Computed values

Formula	Case	Functional	Result
H-covered AlN(0001) with a 2×2 N-adatom reconstruction	reaction H(g) + H* → H2(g) (abstraction by a radical) at a surface N adatom, cell cross-section 1.00 nm² parallel to the surface	r2SCAN+rVV10	d(H–H) at the TS (bond formed) 0.81 Å; transition-state interatomic distance of the N–H bond broken in the reaction 1.51 Å; lower bound on the TS imaginary frequency 573 cm^-1
bare Al(111) facet	reaction H2 → H* + H* (dissociative adsorption), cell cross-section 1.10 nm² parallel to the surface	r2SCAN+rVV10	d(H–H) at the TS (bond cleaved) 1.16 Å; lower bound on the TS imaginary frequency 1271 cm^-1